compound & space group & case & theory & remark & result \\
\hline
amorphous SiO$_{2}$ with a surface OH concentration of 4.1 × 10¹⁴ cm⁻² & - & etch step (*O)2SiF2 + H2O(g) → (*O)SiF2(OH) + *OH (H2O breaking the Si-O back bond; once the site has reacted with 1 HF), bonded neighbors of one Si in the initial state: F (1.57 Å), F (1.58 Å), O (1.59 Å), O (1.61 Å), lateral cell area 1.45 nm² & transition-state theory on RPBE//r2SCAN+rVV10 & r2SCAN+rVV10 missed its lab check on barriers; one patch of a glass that a learned potential made; one site of one small amorphous model; the surface is metastable, as it has a lower form & log10 of the reaction rate per free site (s⁻¹) from the gas at 1 Torr and 25 °C -16.3; log10 of the reaction rate per free site (s⁻¹) from the gas at 1 Torr and 250 °C -8.6; log10 of the reaction rate per free site (s⁻¹) from the gas at 1 Torr and 600 °C -4.3; base-10 logarithm of the forward rate constant in s⁻¹ at 25 °C, with the adsorbed state as the initial state -10.2; base-10 logarithm of the forward rate constant in s⁻¹ at 250 °C, with the adsorbed state as the initial state -0.7; base-10 logarithm of the forward rate constant in s⁻¹ at 600 °C, with the adsorbed state as the initial state 4.4 \\
individual silver atom adsorbed on Si(111) whose outermost atoms are each terminated by one hydrogen atom & - & - & transition-state theory on HSE06//r2SCAN+rVV10 with r2SCAN+rVV10's prefactor & the same calculation in r2SCAN+rVV10 missed its lab check on barriers; the program warned about an electronic state; only a scale, as the barrier is under 3 kT & single-path hopping rate in the most favourable direction at 25 °C 1.4e+12 s⁻¹; single-path hopping rate in the most favourable direction at 100 °C 1.5e+12 s⁻¹; single-path hopping rate in the most favourable direction at 250 °C 1.6e+12 s⁻¹; single-path hopping rate in the most favourable direction at 400 °C 1.7e+12 s⁻¹ \\
vitreous HfO$_{2}$ & - & one H2 molecule, one amorphous cell, at its Hf5O5 ring bottleneck, nearest atom 0.88 Å from the center in the gas-free matrix, minimum penetrant–matrix distance H–O 1.74 Å & transition-state theory on r2SCAN+rVV10 & not checked against measurements; a learned potential made the glass; bonds of the glass change; for the intact gas, which may also react with the glass; uncertain by an order of magnitude or more; a real film may be far more permeable & log10 P at 25 °C for that cell (dilute-gas permeability P in mol/(m·s·Pa)) -37.4; log10 P at 200 °C for that cell (dilute-gas permeability P in mol/(m·s·Pa)) -28.7; log10 P at 400 °C for that cell (dilute-gas permeability P in mol/(m·s·Pa)) -24.2 \\
aluminum arsenide (AlAs) & - & Cl substituting for As, each chemical potential set to the energy per atom of the pure element & hybrid DFT (HSE06) & not checked against measurements & formation energy ΔE$_{f}$ with the Fermi level at the center of the bandgap 1.09 eV; ground-state defect charge for E$_{F}$ − E$_{V}$ = E$_{g}$/2 2 e; formation energy E$_{f}$ of the defect with charge +2 for a Fermi level at the top of the valence band -1.00 eV; formation energy E$_{f}$ of the defect with charge 0 for a Fermi level at the top of the valence band 1.92 eV \\
vapor-phase elimination of atomic H from LaH$_{2}$(OH) to give LaH(OH) & - & - & ωB97M-V//ωB97X-D3(BJ) & not checked against measurements & BDE at 0 K 2.96 eV \\
isolated system of one neutral silver atom and one neutral lanthanum atom & - & energies in the center-of-mass system, collision at zero impact parameter, lowest state found & scalar-relativistic ωB97M-V & not checked against measurements & r$_{min}$ at 1 eV 2.169 Å; r$_{min}$ at 3 eV 2.009 Å; r$_{min}$ at 10 eV 1.754 Å; r$_{min}$ at 30 eV 1.497 Å; r$_{min}$ at 100 eV 1.218 Å; r$_{min}$ at 300 eV 0.981 Å \\
ScAl$_{7}$N$_{8}$ & Cm & C substituting for N, chemically ordered alloy, 4b position with a first shell of 3 Al and 1 Sc at a mean radius of 1.91 Å, each μ fixed at its elemental-phase value & hybrid DFT (HSE06) & an unsure finite-size correction; not checked against measurements & formation energy E$_{f}$ of the defect with charge +5 for a Fermi level at the top of the valence band 1.24 eV \\
bare (0001) face of ruthenium & - & reaction HfI4 → HfI3* + I* at a full inhibitor layer of (dimethylamino)trimethylsilane (bound by SiMe3(NMe2) → SiC5H14N* + ½ H2; 1.9 per nm²), 1.57 nm² surface unit cell, gas-phase pressure of 10 Pa & transition-state theory on rev-vdW-DF2//r2SCAN+rVV10 & not checked against measurements; from a constrained structure, not a true saddle; other bonds change too; the inhibitors move aside, over an unknown barrier; the top may be a constrained point on the way into the layer; with estimated vibrations & log10 k$_{r}$ (reverse reaction, k$_{r}$ in s⁻¹) at 250 °C -14.2 \\
a-InGaZnO$_{4}$ at a low density of 5.24 g/cm³ & - & Zn atom (neighbours O at 1.90, 1.95, 2.03 and 2.30 Å; H at 1.76 Å; nearest metal Ga at 2.90 Å; 1.76 Å from the defect) at interstitial H (charge 0; as H on metal; nearest metals Zn at 1.8 Å, In at 2.7 Å, In at 3.0 Å, Zn at 3.4 Å and Zn at 3.5 Å) & HSE06 on r2SCAN geometries & a learned potential made the glass; this form is never the stable one in HSE06 & N$_{s}$↑ − N$_{s}$↓ in the atom's PAW sphere -0.003 electrons; spin-up minus spin-down p occupancy of the atom's PAW sphere 0.034 electrons; d contribution to the atomic spin moment inside the PAW sphere 0.059 electrons \\
magnesium-doped HfO$_{2}$, antipolar orthorhombic phase (Pbca), 3.12% of cation sites doped, 1.56% of oxygen sites vacant as compensation & - & epitaxial constraint: polar phase (001), biaxial strain -2%, orientation of lowest energy for this phase, 1 SQS, Hf$_{31}$MgO$_{63}$ & r2SCAN+rVV10 & - & V/N$_{cation}$ 32.85 Å³; average biaxial film stress σ$_{f}$ (compressive negative) -0.3 GPa \\
C$_{2}$H$_{2}$ on Si-terminated CoSi$_{2}$(111) & - & - & rev-vdW-DF2 & this method missed its lab check & E$_{ads}$ (negative if bound) -2.49 eV; formation energy with CH$_{4}$(g) and H$_{2}$(g) as reference states 2.02 eV \\
ZrNi$_{2}$Al$_{5}$ & I4/mmm & r2SCAN-optimized geometry & r2SCAN + Boltzmann transport with a constant mean free path & this method missed its lab check; so anisotropic that a polycrystal's value can lie far from the mean & ordinary Hall coefficient for B ∥ a and ω$_{cτ}$ ≪ 1 at 295 K (R$_{H}$ < 0 for electrons) 3.35 ×10⁻¹⁰ m³/C; normal Hall coefficient at 295 K in a weak magnetic field parallel to c (negative for n-type conduction) 1.06 ×10⁻¹⁰ m³/C; directionally averaged low-field Hall coefficient R$_{0}$ at T = 295 K 2.58 ×10⁻¹⁰ m³/C \\
Ti-doped m-ZrO$_{2}$ (P21/c), 6.25 cat% Ti & - & epitaxial constraint: polar phase (001), biaxial strain -2%, orientation of lowest energy for this phase, 1 SQS, Zr$_{30}$Ti$_{2}$O$_{64}$ & DFT (LDA) & not checked against measurements & shortest lattice parameter of the pseudocubic cell 4.895 Å; intermediate edge length of the pseudocubic cell 5.097 Å; longest cell edge in the pseudocubic setting 5.302 Å \\
decomposition of surface-bound Ru(CO) to Ru* and CO* on Al-terminated RuAl (100) & - & - & optB88-vdW//rev-vdW-DF2 & this method puts whole depositions too far uphill & Δ$_{r}$E for separately adsorbed species 1.35 eV \\
CaF$_{2}$(s) & Fm-3m & etch reaction CaF2(s) + HBr(g) → CaFBr(g) + HF(g) & r2SCAN+rVV10 & - & overall energy of reaction per atom etched 4.23 eV \\
wet-etch step in which aqueous HF$_{2}$⁻ breaks the Si-Ge bond of the SiGe cluster model SiH(GeH$_{3}$)(SiH$_{3}$)-GeH$_{3}$ & - & associative alternative to the lowest reaction path identified, at 1 M etchant with 3 more explicit waters & ωB97M-V/C-PCM//B3LYP-D4 & this method missed its lab check; ωB97M-V's barriers for Ge and SiGe are far above those from measured etch rates & Δ‡G at 25 °C (greatest increase from the reactants or any preceding local minimum) 108.2 kJ mol⁻¹ \\
HfCl$_{4}$ on fluorinated β-Ga$_{2}$O$_{3}$(010) (2.9 terminal F and 8.7 bridging F per nm²) & - & molecular adsorption, coverage 0.73 nm⁻² & ωB97M-V//r2SCAN+rVV10 & not checked against measurements; the surface is metastable, as it has a lower form; at best metastable, as a reacted form is lower in r2SCAN+rVV10; a bond of the surface opens & adsorption energy E$_{ads}$ (negative = exothermic) -2.26 eV \\
isolated system of one neutral iron atom and one neutral copper atom & - & energies in the center-of-mass system, collision at zero impact parameter, lowest state found & scalar-relativistic LDA & not checked against measurements & r$_{min}$ at 1000 eV 0.524 Å; r$_{min}$ at 3000 eV 0.3731 Å \\
gas-phase reaction Mg(guan)2 → Mg(guan) + guan & - & guan: N,N'-diisopropyl-2-dimethylamidoguanidinato & a collision-limit estimate on ωB97M-V//PBE0-D3(BJ) & not checked against measurements & maximum possible log10 k∞ at 200 °C, k∞ in s⁻¹ -28.4; maximum possible log10 k∞ at 300 °C, k∞ in s⁻¹ -19.7; maximum possible log10 k∞ at 400 °C, k∞ in s⁻¹ -13.5 \\
isolated system of one neutral neon atom and one neutral palladium atom & - & state: lowest found, energy reference: free atoms & scalar-relativistic Hartree-Fock & not checked against measurements & pair interaction energy at an interatomic distance of 0.5 Å 909.5 eV; pair interaction energy at an interatomic distance of 0.6 Å 501.8 eV; pair interaction energy at an interatomic distance of 0.7 Å 295.9 eV; pair interaction energy at an interatomic distance of 0.8 Å 183.2 eV; pair interaction energy at an interatomic distance of 0.9 Å 116.2 eV; pair interaction energy at an interatomic distance of 1 Å 74.26 eV \\
scission of surface-bound Al(CH$_{2}$CHCH$_{2}$)(CH$_{3}$)$_{2}$ into surface-bound Al(CH$_{3}$)$_{2}$ and CH$_{2}$CHCH$_{2}$ on the Al/Co termination of CoAl(110) & - & - & r2SCAN+rVV10//rev-vdW-DF2 & the same calculation in rev-vdW-DF2 missed its lab check; only an estimate, as no saddle converged; the slab's lower magnetic state isn't used & E$_{a}$,app (from the gas-phase reactant) -2.86 eV \\
IrAl & Pm$\bar{3}$m & unsupported (110) film with a thickness of 1.48 nm, made, 7-atomic-layer-thick film & PBEsol on rescaled r2SCAN geometries & not checked against measurements & energy ΔE above the bulk crystalline phase (T = 0 K) 0.231 eV/atom; excess energy per unit nominal surface area at 0 K 2.04 J/m^2 \\
dissociation of rearranged MoO$_{2}$H⁺ into MoO$_{2}$⁺ and H in the gas phase & - & - & ωB97M-V//ωB97X-D3(BJ) & not checked against measurements; unsure, as CCSD(T) disagrees & ΔE$_{diss}$(0 K) 3.86 eV \\
4H-silicon carbide & - & Cr substituting for C, Cr_C at the k site of the 4H polytype, relaxed off-site to a vacancy-interstitial-like geometry, q = +1, 3 unpaired electrons, 1×10²⁰ defects cm⁻³, without phonon-carrier scattering, isotropic average & HSE06 (partly with r2SCAN force constants) + T-matrix and Boltzmann transport & the same calculation in r2SCAN missed its lab check on dopants that give free carriers; the defect's scattering is probably a little low; leaves out scattering by the defect's spin or reorientation; from a small supercell, whose images affect the defect strongly & lattice thermal conductivity κ$_{L}$ at 300 K including only the force-constant perturbation of the defect 185 W/mK \\